Simulation summary

Calculations on Co2ZrGe2 in I4/mmm (under biaxial strain of -0.8% in the (110) plane) with PET-OMat-S (machine-learned potential) yield an E_strain of 1.852 meV/atom and an average in-plane stress (tensile positive) of -2.509 GPa.